Calculated properties

CaF2(111), ligand transfer F* + BCl3 → Cl* + BFCl2, which hands Cl to a top Ca atom (originally bonded to 7 F), 1.52 nm² cell by r2SCAN+rVV10 (remark: the saddle may be that of another motion) -> interatomic Cl-Ca distance in the activated complex (bond made by the reaction) 2.84 Å, interatomic B-F distance in the activated complex (bond made by the reaction) 1.40 Å, B-Cl separation at the saddle point (bond broken in the reaction) 1.94 Å, F–Ca separation at the saddle point (shortest of 3 bonds broken in the reaction) 2.33 Å, length of the longest of 3 scissile F-Ca bonds in the transition-state geometry 4.12 Å, lower bound on ν‡, the imaginary frequency at the saddle point 28 1/cm